Simulation summary

crystal & symmetry & case & theory & remark & result \\
\hline
elementary step CH3CCHC(CH3)O* → CH3C(O)CHCCH2* + H* at the Al/Ru-terminated (110) surface of RuAl & - & - & optB88-vdW//rev-vdW-DF2 & the same calculation in rev-vdW-DF2 missed its lab check & E_TS − E_IS, with the adsorbed reactant as initial state 0.36 eV \\
c-indium(III) oxide & - & rhodium atom occupying an indium lattice site (Rh_In), charge +1, spin 1/2, on the In site with 6 O at a mean 2.18 Å, about Ci symmetry, nucleus: In with 6 O at 2.13 to 2.27 Å, 3.34 Å from the atom with the most spin, mean of 2 alike & PBEsol on HSE06 geometries & - & e²Qq/h of ¹¹⁵In 151 MHz; site spin magnetisation (Voronoi-cell integration) -0.001 electrons \\
dissociation of adsorbed HCOOH into adsorbed HCOO and H on CH2CHCH2-precovered Ru(0001) (2.9 CH2CHCH2 per nm²) & - & 1.02 nm² cell & r2SCAN+rVV10//rev-vdW-DF2 & the same calculation in rev-vdW-DF2 missed its lab check on clean surfaces' barriers; any barrier to entering the layer is left out & transition-state energy referenced to the vapor-phase reactant -0.86 eV \\
monoclinic zirconium dioxide & #14 & platinum atom occupying a zirconium lattice site (Pt_Zr), charge -3, spin 1/2, about C1 symmetry, nucleus: O with 2 Zr at 1.98 to 2.09 Å and 1 Pt at 2.02 Å, 2.02 Å from the atom with the most spin & hybrid DFT (HSE06) & this charge is never the stable one & ¹⁷O isotropic hyperfine coupling constant -22.3 MHz; anisotropic ¹⁷O hyperfine coupling constant b (A∥ = a + 2b) -2.47 MHz; ¹⁷O quadrupolar coupling constant C_Q -3.65 MHz; asymmetry parameter of the electric-field-gradient (EFG) tensor 0.20; site spin magnetisation (Voronoi-cell integration) 0.017 electrons; s contribution to the site's PAW-sphere spin magnetisation 0.002 electrons \\
beta-Ga2O3 (010) (clean surface) & - & surface O atom (bonded to H and 2 Ga; level with the adsorbate-free surface's top heavy atom) beside reacted HF (split into F (on Ga) and H (on O)), coverage 0.73 per nm² & r2SCAN+rVV10 & the surface is metastable, as it has a lower form; other products may be lower & r(O-H) 0.96 Å; shortest O–Ga bond length 1.88 Å; distance from O to its farthest bonded Ga neighbor 2.06 Å \\
OsAl & #221 & bound I–vacancy pair, with the vacancy on the Al site,, I next to 8 Os and 6 Al & DFT (r2SCAN) & not checked against measurements; the lowest interstitial has a host atom off its site, which may take a high barrier to reach; the small cell strains the interstitial, raising its energy; the lone vacancy reconstructs, with one Os atom moved from its own site to a site of Al & binding energy E_b between the vacancy and the I interstitial (zero-point vibrations omitted, positive if binding is favourable) 8.77 eV; E_bind(I_i–vacancy) incl. ZPE (attraction positive) 8.77 eV \\
NH3 adsorbed on Al-terminated Ni2Al3(10-11) & - & - & optB88-vdW//rev-vdW-DF2 & the same calculation in rev-vdW-DF2 missed its lab check on binding energies & adsorption Gibbs free energy ΔG_ads(T, p) at T = 200 °C and p = 10 Pa, harmonic approximation 0.00 eV; adsorption Gibbs free energy ΔG_ads(T, p) at T = 300 °C and p = 10 Pa, harmonic approximation 0.21 eV; adsorption Gibbs free energy ΔG_ads(T, p) at T = 400 °C and p = 10 Pa, harmonic approximation 0.43 eV \\
ZB indium(III) phosphide & - & tungsten atom occupying an indium lattice site (W_In), in its lowest form at each charge & DFT (r2SCAN) & - & relaxation volume in charge state 0 -9.9 Å³; formation energy sensitivity to equibiaxial tensile strain in the (001) plane for the defect with charge 0, ∂E_form/∂ε 38 meV/%; strain derivative of the defect formation energy under uniaxial tension along [110], charge state 0 19 meV/% \\
Ru2Al3 & I4/mmm & Ru migration by the vacancy mechanism, self-diffusion & DFT (r2SCAN) & not checked against measurements; activation energies built on it missed their lab check & migration energy in the (001) plane 3.10 eV; upper bound on the 3D migration barrier 6.72 eV \\
the aqueous cleavage of the Si-C bond of Si(OH)2F-CH3 (a cluster model of a low-k organosilicate) by HF with H3O⁺ & - & 3 further explicit waters, etchant at 1 mol/L, its parts already together, associative path & ωB97M-V/C-PCM//B3LYP-D4 & this method missed its lab check & G(reactant complex) − G(separated reactants) at 25 °C 28.1 kJ mol⁻¹; Gibbs free energy of the first transition state (Si-F bond formation and H transfer) relative to the separated reactants at 25 °C 69.2 kJ mol⁻¹; relative Gibbs energy of the intermediate adduct (25 °C, separated reactants taken as zero) 49.2 kJ mol⁻¹; Gibbs free energy of TS2 (Si–C bond cleavage with H transfer) relative to the separated reactants at 25 °C 156.8 kJ mol⁻¹; G(product complex) − G(separated reactants) at 25 °C -79.3 kJ mol⁻¹ \\
amorphous SiO2 with 4.1 OH groups/nm² & - & C atom (in C2H7O2Si; bonded to 3 H and O) of the adsorbed product of the step O-SiMe(OMe)2* + H2O → O-SiMe(OH)(OMe)* + MeOH (earlier: SiMe(OMe)3 binds at O-H and loses OMe as MeOH), coverage 0.69 per nm² & r2SCAN ΔSCF on r2SCAN+rVV10 geometries & its lab check passed, but had no case like this; one small patch, and a learned potential made the glass; the surface is metastable, as it has a lower form; the product may have lower forms & binding energy E_b of the carbon 1s level with respect to the vacuum level of the surface without adsorbates (calibrated to one measured line) 292.27 eV \\
fluorinated (111)-oriented bixbyite Y2O3 surface with 3.1 μ-F per nm² & - & C atom (in C3H9Si; bonded to 3 H and Si; C-Si 1.87 Å; one of 2 alike) of reacted SiMe3Cl (split into C3H9Si (on O) and Cl (on Y)), coverage 0.52 per nm² & r2SCAN on r2SCAN+rVV10 geometries & other products may be lower & net Bader charge of the carbon atom in the ground state -0.82 e; atoms-in-molecules (AIM) charge on C with the core vacancy present and its charge counted -1.42 e; change in adsorbate Bader electron population from the ground state to the core-hole state (overestimates electron transfer) 0.11 \\